SCAN run on ordered Si0.3Ge0.7 in I-4m2, +2.4% uniaxial strain along [100] finished: theoretical minimum direct band gap = 0.328 eV
evGW0@r²SCAN run on C5FeO5 in C2/c, +2% biaxial strain in the (001) plane finished: theoretical minimum direct band gap = 6.880 eV
hybrid DFT (HSE06) run on Ge2PbS3 in P-3m1 finished: theoretical minimum direct band gap = 0.276 eV
TASK run on YZnPSe in R-3m, on the lattice of YZnPS finished: theoretical minimum direct band gap = 1.534 eV
hybrid DFT (HSE06) run on CsNaTlPO4 in I-4 finished: theoretical minimum direct band gap = 4.864 eV
GW (G0W0@HSE06) run on C12H14N4O6Zn in P-1 finished: theoretical minimum direct band gap = 5.902 eV
DFT-LDA run on GaScO3 in R3m, on the lattice of GaAlO3 finished: theoretical minimum direct band gap = 3.293 eV
HLE17 run on ordered Sn0.2Si0.8C in P3m1 finished: theoretical minimum direct band gap = 2.762 eV
HISS run on Cs2I3BrF2 in I4mm finished: theoretical minimum direct band gap = 3.235 eV
rVV10 run on K4Na2SbBi in P-6m2 (remark: doubtful: the gap is so narrow that the bands may be crossed or inverted) finished: theoretical minimum direct band gap = 0.075 eV
BLYP run on K2Ba2SbBi in P4mm finished: theoretical minimum direct band gap = 0.585 eV
DSH run on C13H12N2O2 in P-1 finished: theoretical minimum direct band gap = 5.377 eV
hybrid DFT (HSE06) run on Al2SSeTe in Cm, on the lattice of Ga2SSeTe finished: theoretical minimum direct band gap = 2.207 eV, GH = 19.03 GPa, aggregate Young's modulus Y (VRH) = 46.53 GPa, Poisson's ratio (Hill) = 0.223, polycrystalline longitudinal elastic wave velocity vl = 3.840 km s⁻¹, transverse sound velocity vt of the polycrystalline aggregate = 2.294 km s⁻¹
DFT (r2SCAN) run on Li3MoO3Br3 in R3 finished: theoretical minimum direct band gap = 2.198 eV
DD-r²SCANH run on PbMgLa2O5 in Immm, on the lattice of BaMgLa2O5 finished: theoretical minimum direct band gap = 3.509 eV
hybrid DFT (HSE06) run on InAlWO6 in P-31c, +1.2% biaxial strain in the (11-20) plane finished: theoretical minimum direct band gap = 4.197 eV